reaction HI* → H* + I* on Rh(111) precovered with 1.9 (Cp) per nm², surface cell area 1.57 nm² by harmonic transition-state theory on rev-vdW-DF2 (remark: this method missed its lab check on clean surfaces' barriers; any barrier to entering the layer is left out; the saddle is mainly another motion than the bond's breaking) -> log10 of the reaction probability per collision from the gas (300 °C, if the layer doesn't block it) 0.0
the reaction CH3CH(CH3)OH* → CH3CH(CH3)O* + H* on Ru(0001) precovered with 3.1 Me-amd per nm², 1.59 nm² cell, Me-amd: N,N'-dimethylacetamidinate by harmonic transition-state theory on RPBE//rev-vdW-DF2 (remark: may be too fast, as any rise to the separated fragments isn't counted) -> log10 of the reaction probability per collision from the gas (300 °C, if the layer doesn't block it) -23.9
bond-breaking step MoF5* → MoF4* + fluorine adatom on molybdenum (110) with a preadsorbed NH density of 10.7 nm⁻², surface cell area 1.12 nm² by harmonic transition-state theory on rev-vdW-DF2 (remark: this method missed its lab check on clean surfaces' barriers; the barrier may be too high, as the path starts above the reactants' lowest state; the saddle has no imaginary mode on a rigid slab; the layer rearranges into a higher form than its reference, and a lower one may exist; may be too fast, as any rise to the separated fragments isn't counted) -> log10 of the reaction probability per collision from the gas (300 °C, if the layer doesn't block it) 0.0
surface reaction Ir(CH2CHCH2)(CO)3(ads) → Ir(CH2CHCH2)(CO)2(ads) + CO(ads) on NH-covered Ir(211) (7.7 NH per nm²), surface cell area 1.82 nm² by harmonic transition-state theory on r²SCAN+rVV10//rev-vdW-DF2 (remark: the same calculation in rev-vdW-DF2 missed its lab check on clean surfaces' barriers; may be too fast, as any rise to the separated fragments isn't counted) -> log10 of the reaction probability per collision from the gas (300 °C, if the layer doesn't block it) 0.0